Simulation summary

| formula | space group | case | method | remark | result |
|---|---|---|---|---|---|
| amorphous Ta2O5 with one added Co atom | - | charge +3, mean over cells' lowest sites | DFT (r2SCAN) | a learned potential made the glass | q_Bader(Co) 1.63 e; total spin moment M_tot 3.3 μB |
| clean (0001) surface of cobalt | - | surface Co atom (bonded to 9 Co, and to C of the adsorbate; 0.1 Å above the adsorbate-free surface's top heavy atom; one of 3 alike) beside reacted ZnMe2 (split into CH3Zn (on Co) and CH3 (on Co)), coverage 1.19 per nm² | r²SCAN on r²SCAN+rVV10 geometries | other products may be lower | ground-state QTAIM charge of Co 0.12 e; Bader atomic charge q(Co) in the core-hole final state, hole charge counted -0.01 e; local spin moment ms(Co) in the ground state 1.81 μB; spin magnetic moment localised on the cobalt site with the core-level vacancy present 0.48 μB |
| amorphous Al2SiO5 with one added Co atom | - | charge +2, mean over cells' lowest sites | DFT (r2SCAN) | a learned potential made the glass | q_Bader(Co) 1.39 e; total spin moment M_tot 3 μB |
| niobium trialuminide (NbAl3) | I4/mmm, No. 139 | vacancy-mediated Co diffusion, on Al's site, paired with a vacancy of Al | DFT (r2SCAN) | - | Bader charge on Co at the saddle point -0.56 e; magnetic moment of Co at the transition state 2.02 μB; V_rel (saddle point) -3.0 Å³; shortest Co–Al separation in the transition-state geometry 2.52 angstrom; shortest Co–Nb separation in the transition-state geometry 2.66 angstrom |
| clean (111) surface of platinum | - | Co atom (in C5H5Co; bonded to 5 C, and to 3 Pt of the surface) of the adsorbed product of the step Co(C5H5)(CO)* → Co(C5H5)* + CO* (earlier: CoCp(CO)2 dissociates at its bond to CO), coverage 0.94 per nm² | r²SCAN on r²SCAN+rVV10 geometries | the program warned about the relaxation's electronic state; the product may have lower forms | ground-state QTAIM charge of Co 0.63 e; Bader atomic charge q(Co) in the core-hole final state, hole charge counted 0.46 e; core-hole-induced increase in the adsorbate's Bader electron count (overestimates CT) 1.11 |
| amorphous Hf2Si2O5N2 with one added Co atom | - | charge -1, mean over cells' lowest sites | DFT (r2SCAN) | a learned potential made the glass | q_Bader(Co) -0.06 e; total spin moment M_tot 1 μB |
| Os-Al compound OsAl | Pm-3m, No. 221 | vacancy-mediated Co diffusion, on Al's site, paired with a vacancy of Al | DFT (r2SCAN) | - | Bader charge on Co at the saddle point 0.41 e; magnetic moment of Co at the transition state 2.02 μB; V_rel (saddle point) -0.3 Å³; shortest Co–Os separation in the transition-state geometry 2.52 angstrom; shortest Co–Al separation in the transition-state geometry 2.99 angstrom |
| amorphous SrTiO3 with one added Co atom | - | charge +3, mean over cells' lowest sites | DFT (r2SCAN) | a learned potential made the glass | q_Bader(Co) 1.48 e; total spin moment M_tot 3 μB |